{"compound": "Al3Nb", "space_group": "I4/mmm", "system": "D022 structure, shear on the (010) plane in the [100] direction, remaining stresses relaxed to zero", "method": "r2SCAN meta-GGA", "true shear stress (at 1.4% shear strain) [GPa]": 2.09, "true shear stress (at 3.5% shear strain) [GPa]": 5.19, "true shear stress (at 7% shear strain) [GPa]": 10.2, "true shear stress (at 10.5% shear strain) [GPa]": 14.7, "true shear stress (at 14% shear strain) [GPa]": 18.7, "true shear stress (at 17.5% shear strain) [GPa]": 22.0}